Simulation summary

Co3Ge (Fm-3m) by r2SCAN → magnetization M 1.11 μB/atom
HgCd$_3$Te$_4$ (P-43m, No. 215) by r2SCAN+rVV10 → magnetization M 0.00 μB/atom